DFT results

crystal; symmetry; functional; ε_1 at 633 nm; imaginary permittivity ε″ at 633 nm
Sc4Pd2ZnAl; R-3m; r²SCAN; 0.16; 8.7
Ca2MgZn; P4/mmm; r²SCAN; -6.6; 9.2
Ta2RhPt; Cmmm; r²SCAN; 4.0; 32
Mg3Ru2IrSn3; P-62m; r²SCAN; -0.56; 15
Mg2Ag7Sn2Bi; Cmmm; r²SCAN; -12; 18
SrYSi3; Cmcm; r²SCAN; -1.6; 9.6
Sr4Mg3Zn; P4/mmm; r²SCAN; -6.0; 11
EuPdPt; Imma; r²SCAN; -0.56; 25
ScIrSb; Pnma; r²SCAN; 4.9; 11
CrTiN; P4/nmm; r²SCAN; 9.9; 22
Ti3Rh4In; R-3m; r²SCAN; 7.2; 17
LaNi4Rh; Cmmm; r²SCAN; -5.6; 27
Hf2NiSi3; Fmmm; r²SCAN; 10; 21
NbNi4Pt; F-43m; r²SCAN; -3.1; 33
Sc5MgRh4; P4/mmm; r²SCAN; -4.6; 12
Ni5Ga4Al; P4/mmm; r²SCAN; 2.0; 8.8
Ba2IrZn; Amm2; r²SCAN; 1.7; 17
TiTa3V8; P3m1; r²SCAN; 2.7; 38
Au7Zn2; P-3m1; r²SCAN; -15; 4.4
ThCoSiC; P4/nmm; r²SCAN; 4.5; 13
Ba10Bi4O3; I4/mmm; r2SCAN+rVV10; 9.3; 3.5
Mo2Te3Se; Pm; r2SCAN+rVV10; 15; 8.8
La2SbTe; R-3m; r2SCAN+rVV10; 8.5; 4.9
Sc8SbAs3Te4; R-3m; r²SCAN; 6.7; 8.4